formula, symmetry, case, method, result
MgZn2O3, "Imm2, orthorhombic", -, DFT (PBE), lowest optical phonon at the zone centre (negative if imaginary) 115.7 cm⁻¹; mean electronic relative permittivity 4.124; long-wavelength refractive index (mean over directions) 2.031
Na2PdAs2, Cmcm, -, DFT (PBE), lowest optical phonon at the zone centre (negative if imaginary) 25.26 cm⁻¹
ReMoO6, "P4/mmm, tetragonal", -, DFT-LDA, lowest optical phonon at the zone centre (negative if imaginary) 31.82 cm⁻¹
ordered InGa0.5Al0.5O3, "P-6m2, hexagonal", +1% biaxial strain in the (0001) plane, DFT (PBE), lowest optical phonon at the zone centre (negative if imaginary) 85.46 cm⁻¹; mean electronic relative permittivity 4.333
LaRbO2, "R-3m, rhombohedral", at 10 GPa, DFT (PBEsol), lowest optical phonon at the zone centre (negative if imaginary) -95.21 cm⁻¹; mean electronic relative permittivity 3.841; long-wavelength refractive index (mean over directions) 1.960
ZrGa2-type TiAl2, -, +2% uniaxial strain along [010], EAM (force field), lowest optical phonon at the zone centre (negative if imaginary) 193.6 cm⁻¹
Mn2CuAl, "Pmmm, orthorhombic", -, MACE-MPA-0 (machine-learned potential), lowest optical phonon at the zone centre (negative if imaginary) 142.7 cm⁻¹
niobium disulphide (NbS2), -, freestanding sheet, r2SCAN meta-GGA, lowest optical phonon at the zone centre (negative if imaginary) 211.4 cm⁻¹
fluorite zirconium oxide, -, at 8 GPa, PET-OMAD-S (machine-learned potential), lowest optical phonon at the zone centre (negative if imaginary) 272.5 cm⁻¹
Co2PtRuSi4, Pm, -, PET-OMat-S (machine-learned potential), lowest optical phonon at the zone centre (negative if imaginary) 111.7 cm⁻¹
KBiHf2O6, "Amm2, orthorhombic", -, MACE-MPA-0+D3(BJ) (machine-learned potential), lowest optical phonon at the zone centre (negative if imaginary) 41.51 cm⁻¹
TiHfCN, P4/mmm, -1% biaxial strain in the (001) plane, DFT (PBEsol), lowest optical phonon at the zone centre (negative if imaginary) 228.2 cm⁻¹
ErHgSn, "F-43m, cubic", -, SevenNet-0 (machine-learned potential), lowest optical phonon at the zone centre (negative if imaginary) 102.0 cm⁻¹
ordered Mg0.5Cd0.5S0.75Se0.25, "Cmmm, orthorhombic", -2% biaxial strain in the (010) plane, PET-OMAD-S (machine-learned potential), lowest optical phonon at the zone centre (negative if imaginary) 62.85 cm⁻¹
MgS2, "R-3m, rhombohedral", started as C2/m, revPBE+D4, lowest optical phonon at the zone centre (negative if imaginary) 169.8 cm⁻¹
ordered Ge0.5Si0.5O2, "Cmmm, orthorhombic", +4.5% shear strain between [010] and [100], DFT (PBE), lowest optical phonon at the zone centre (negative if imaginary) 195.6 cm⁻¹; mean electronic relative permittivity 3.954